First-principles data

At the r²SCAN level, the impurity-diffusion jump of one titanium atom into a neighboring copper vacancy in copper (space group Fm-3m) (hop length 2.53 Å, hop vector (0, 0.5, 0.5) in units of the lattice vectors a, b, c) (remark: not checked against measurements) shows a forward hop barrier of 0.43 eV.
At the RPBE level, the impurity-diffusion jump of one tin atom into a neighboring ruthenium vacancy in ruthenium (space group P63/mmc) (hop length 2.7 Å, hop vector (1, 1, 0) in units of the lattice vectors a, b, c) (remark: not checked against measurements) shows a forward hop barrier of 0.83 eV.
According to GGA-PBEsol, the impurity-diffusion jump of one palladium atom into a neighboring tungsten vacancy in tungsten (space group Im-3m) (hop length 2.74 Å, hop vector (0.5, 0.5, 0.5) in units of the lattice vectors a, b, c) (remark: not checked against measurements) has a forward hop barrier of 0.82 eV.
According to GGA-PBEsol, the impurity-diffusion jump of one chromium atom into a neighboring tantalum vacancy in tantalum (space group Im-3m) (hop length 2.86 Å, hop vector (0.5, 0.5, 0.5) in units of the lattice vectors a, b, c) (remark: not checked against measurements) has a forward hop barrier of 0.82 eV.
According to RPBE, the jump of one solute Ta atom into a neighboring Rh vacancy in Rh (space group Fm-3m) (2.69 Å jump with fractional vector 0, 0.5, 0.5) (remark: not checked against measurements) has a forward hop barrier of 1.59 eV.
According to r²SCAN, the vacancy-mediated Hf self-diffusion jump in hafnium disilicide (space group Cmcm) (hop length 3.66 Å, hop vector (-1, 0, 0) in units of the lattice vectors a, b, c) (remark: not checked against measurements; another atom leaves its site on the way) has a forward hop barrier of 5.51 eV.
At the r²SCAN level, the impurity-diffusion jump of one molybdenum atom into a neighboring aluminum vacancy in aluminum (space group Fm-3m) (hop length 2.83 Å, hop vector (0, 0.5, 0.5) in units of the lattice vectors a, b, c) (remark: not checked against measurements) shows a forward hop barrier of 2.11 eV.
According to RPBE, the impurity-diffusion jump of one molybdenum atom into a neighboring niobium vacancy in niobium (space group Im-3m) (hop length 2.86 Å, hop vector (0.5, 0.5, 0.5) in units of the lattice vectors a, b, c) (remark: not checked against measurements) has a forward hop barrier of 0.87 eV.